Computed values

Sc3In2N5 (R-3m), +2% uniaxial strain along [0001], other dimensions held by PBEsol -> mean electron effective mass 0.35 m_e
Al2SeS (P63mc) by PBEsol+D3 -> mean electron effective mass 0.49 m_e
Ag3Bi2SbS6 (No. 164) by r2SCAN+D3(BJ) -> mean electron effective mass 0.24 m_e
Na4AgCl5 (No. 71) by GLLB-SC -> mean electron effective mass 0.64 m_e
In3GaSe3S, sheet, +0.75% biaxial strain in its plane by LDA -> mean electron effective mass 0.18 m_e
CdZn3O4 (Amm2) by TPSS -> mean electron effective mass 0.11 m_e
Al3AsSb2 (No. 8) by SCAN -> mean electron effective mass 0.12 m_e
Y2NBr3 (Ibam), at 3 GPa by r2SCAN -> mean electron effective mass 1.05 m_e
Mg2CdZnTe4 (No. 156) by BLYP+D3(BJ) -> mean electron effective mass 0.13 m_e
Al4NPAs2 (No. 82) by r2SCAN -> mean electron effective mass 0.24 m_e
GeSi5N8 (No. 6), (001)-plane biaxial strain: -1.5% by revPBE -> mean electron effective mass 0.76 m_e
PbSi3C4 (No. 8) by PBE -> mean electron effective mass 0.47 m_e
SnAsO3 (No. 225) by SCAN -> mean electron effective mass 0.23 m_e
Zn3SSe2 (No. 44) by SCAN -> mean electron effective mass 0.15 m_e
Cu2O (Pn-3m) by PBE+U -> mean electron effective mass 0.66 m_e; vs observed: electron mass 0.98 m_e
Na2CoCrO4 (No. 164) by PBEsol -> mean electron effective mass 1.65 m_e
Zr3PtS8 (R-3m), -2% biaxial strain in the (11-20) plane by r2SCAN (remark: doubtful) -> mean electron effective mass 0.44 m_e
TiSiC2 (No. 156) by rev-vdW-DF2 (remark: doubtful) -> mean electron effective mass 0.92 m_e
GaAl2As3 (No. 156), -1.6% strain applied along the [1-100] axis by PBEsol -> mean electron effective mass 0.08 m_e
Al4TeSe2S, 2D sheet, uniaxial strain ε_yy = +2%, y in-plane and ⊥ shortest lattice vector by PBEsol+D3 -> mean electron effective mass 0.46 m_e
KO3Cl (No. 160), keeping the KO3Br lattice by PBEsol -> mean electron effective mass 1.34 m_e
Ga4Al2P3As3 (No. 6) by PBEsol (remark: doubtful) -> mean electron effective mass 0.12 m_e
Cs2KInI6 (No. 225), (001)-plane biaxial strain: +1.2% by PBEsol -> mean electron effective mass 0.32 m_e
In3GaAl2N6 (No. 156) by RPBE -> mean electron effective mass 0.11 m_e
In2GeSiO7 (No. 8) by r2SCAN -> mean electron effective mass 0.32 m_e
In2TeSe (No. 8) by PBE+D3(BJ) (remark: doubtful: the gap is so narrow that the bands may be inverted) -> mean electron effective mass 0.06 m_e
Pb2ZrTiO6 (No. 123) by PBEsol (remark: doubtful) -> mean electron effective mass 0.75 m_e
Cs2GeF6 (Fm-3m) by PBEsol -> mean electron effective mass 0.63 m_e
SnSi2Ge3 (No. 9), (001)-plane biaxial strain: -0.75% by PBE (remark: doubtful) -> mean electron effective mass 0.13 m_e
SrAl2ZrO6 (R32), at 3 GPa by PBE -> mean electron effective mass 1.42 m_e
K2TaNbO6 (No. 160), (0001)-plane biaxial strain: +4.5% by PW91 -> mean electron effective mass 1.57 m_e
In2GaAl3P6 (Cm) by PBE -> mean electron effective mass 0.37 m_e